Calculated properties

According to PBEsol+DMFT, zirconium tantalum niobium germanide (Zr2TaNbGe2) (Immm) (-1.2% (001) biaxial strain) has a largest local d moment surviving at long times in the paramagnet of 0.069 μ_B, a max. d-shell μ_inst of 1.690 μ_B and a ratio of the quasiparticle effective mass to the band mass of 1.023.